MgZn3Se4 (P-43m), Ir on Mg's site, an ordered alloy
functional: DD-RSH-CAM
remark: spin-orbit coupling matters here, and is left out; less sure for a partly filled d or f shell
transition level above valence band (+2/+1): 0.46 eV
transition level below conduction band (+2/+1): 2.92 eV
transition level above valence band (+1/0): 0.99 eV
transition level below conduction band (+1/0): 2.38 eV
transition level above valence band (0/-1): 2.77 eV
transition level below conduction band (0/-1): 0.60 eV

alpha-quartz SiO<sub>2</sub>, Sn atom occupying a Si lattice site paired with an interstitial Cu atom, in its lowest form at each charge
functional: HSEsol
remark: not checked against measurements
transition level above valence band (+2/+1): 1.66 eV
pressure coefficient of the transition level's height above the valence band (+2/+1): 75 meV/GPa
pressure coefficient of the transition level's depth below the conduction band (+2/+1): 29 meV/GPa

monoclinic HfO2 (P21/c), vacancy of O next to interstitial H, on the O site with 3 Hf neighbours at a mean 2.08 Å, net spin 0 μB at charge +1 and 1 μB at charge 0
functional: DD-r2SCAN
remark: one charge is never the lowest (negative U)
transition level above valence band (+1/0): 5.79 eV
transition level below conduction band (+1/0): 0.79 eV

beta-Si<sub>3</sub>N<sub>4</sub> (P6<sub>3</sub>/m), C atom occupying a Si lattice site paired with a N vacancy defect, on the N site with 3 Si neighbours at a mean 1.74 Å, net spin 1 μB at charge 0 and 0 μB at charge -1, in a metastable form at charge 0
functional: HISS
remark: this method missed its lab check
transition level above valence band (0/-1): 4.20 eV
transition level below conduction band (0/-1): 2.43 eV

cubic Y2O3 (Ia-3), Sn on Y's site, on the Y site with 6 O neighbours at a mean 2.28 Å, net spin 0 μB at charge +1 and 1 μB at charge 0
functional: HISS
remark: one charge is never the lowest (negative U); this method missed its lab check
transition level above valence band (+1/0): 5.33 eV
transition level below conduction band (+1/0): 1.10 eV

H_ad–Y_Mo complex, free-standing 2H-phase MoS<sub>2</sub> single layer
functional: r2SCAN+rVV10 + SOC
remark: an unsure charge correction; such values missed their lab check
transition level above valence band (-1/-2): 1.82 eV
transition level below conduction band (-1/-2): -0.09 eV
transition level relative to the vacuum level (-1/-2): -4.30 eV

ordered Ga<sub>0.875</sub>Al<sub>0.125</sub>As (F-43m), interstitial Ta atom, an ordered alloy
functional: DD-RSH-CAM
remark: a lower state may be missing; spin-orbit coupling matters here, and is left out; less sure for a partly filled d or f shell; this method missed its lab check
transition level above valence band (+2/+1): 0.88 eV
transition level below conduction band (+2/+1): 0.83 eV
transition level above valence band (+1/0): 1.32 eV
transition level below conduction band (+1/0): 0.38 eV

InP, Pd atom occupying an In lattice site, net spin 2 μB at charge -1 and 1 μB at charge -2
functional: HSE06 hybrid DFT
remark: the spin is unsure
transition level above valence band (-1/-2): 1.24 eV
transition level below conduction band (-1/-2): 0.11 eV

AlN, Na atom occupying an Al lattice site, net spin 3 μB at charge +1 and 2 μB at charge 0
functional: r2SCAN meta-GGA
remark: the spin is unsure; this method missed its lab check
transition level above valence band (+1/0): 0.47 eV
transition level below conduction band (+1/0): 4.44 eV

α-Al<sub>2</sub>O<sub>3</sub> (R-3c), Ga atom occupying an Al lattice site paired with an O vacancy defect, net spin 1 μB at charge +1 and 0 μB at charge 0
functional: HSE06 hybrid DFT
remark: one charge is never the lowest (negative U)
transition level above valence band (+1/0): 3.21 eV
transition level below conduction band (+1/0): 4.90 eV

wurtzite GaN (P63mc), In on Ga's site next to a vacancy of Ga, net spin 2 μB at charge +1 and 3 μB at charge 0
functional: HISS
remark: the same atoms are lower as another defect; may be a broken-symmetry spin state; the spin is unsure; this method missed its lab check
transition level above valence band (+1/0): 1.23 eV
transition level below conduction band (+1/0): 2.83 eV

cristobalite-like GeSe<sub>2</sub> (I-42d), Ru atom occupying a Ge lattice site
functional: HSE06 hybrid DFT
remark: less sure for a partly filled d or f shell; a lower state may be missing; the host's gap may be too narrow
transition level above valence band (0/-1): 1.46 eV
transition level below conduction band (0/-1): 0.99 eV
transition level above valence band (-1/-3): 2.08 eV
transition level below conduction band (-1/-3): 0.36 eV

α-Bi<sub>2</sub>Te<sub>3</sub>, interstitial C atom
functional: HSE06 hybrid DFT
remark: a lower state may be missing; spin-orbit coupling matters here, and is left out; this method missed its lab check
transition level above valence band (+2/-2): 0.38 eV

BiSbTe<sub>3</sub> (P2/m), interstitial W atom, an ordered alloy
functional: r2SCAN+rVV10 with HSE06 band edges
remark: an unsure finite-size correction; a lower state may be missing; spin-orbit coupling matters here, and is left out; less sure for a partly filled d or f shell; this method missed its lab check
transition level above valence band (+2/0): 0.39 eV
transition level below conduction band (+2/0): 0.21 eV

rhombohedral perovskite LaAlO<sub>3</sub>, interstitial Au atom
functional: HSE06 hybrid DFT
remark: a lower state may be missing; spin-orbit coupling matters here, and is left out; less sure for a partly filled d or f shell; r2SCAN misplaces the host's 4f levels; a charge may not be stable; the host's gap may be too narrow; this method missed its lab check
transition level above valence band (+3/+2): 1.97 eV
transition level below conduction band (+3/+2): 3.51 eV
transition level above valence band (+2/+1): 2.09 eV
transition level below conduction band (+2/+1): 3.39 eV

monoclinic As<sub>2</sub>Se<sub>3</sub>, interstitial Au atom
functional: G₀W₀@r2SCAN + r2SCAN+rVV10 relaxation energies
remark: a lower state may be missing; spin-orbit coupling matters here, and is left out; less sure for a partly filled d or f shell; a charge may not be stable; an unsure finite-size correction; not converged with the cell's size; not checked against measurements
transition level above valence band (+3/+2): -0.02 eV